crystal  case  functional  remark  segregation energy at the most stable site, relative to a substitutional site in bulk Al<sub>3</sub>Sc (negative = favorable segregation) [eV]
substitutional Si on the Al site at the Σ5 (310)[001] symmetric tilt grain boundary in L1₂-ordered Al<sub>3</sub>Sc  1 solute atom per 1.06 nm²  r²SCAN  not checked against measurements  -0.55